DFT results

YRuIr [Imma], (001)-plane biaxial strain: -3% by HSE06 -> calculated bandgap 0.0 eV
RuPdAs [F-43m] by HSE06 -> min. optical phonon freq. at Γ (imag. as negative) 220.5 1/cm
zinc-blende ZnS [F-43m], ε_[110] = +3%, uniaxial by PBEsol (remark: doubtful: two programs disagree under PBEsol) -> average lattice thermal conductivity of the isotopically pure crystal at 300 K 40.00 W/(m K)
Sc<sub>2</sub>CuGa<sub>3</sub> [Pmm2] by r²SCAN -> mean atomic volume 17 Å³/atom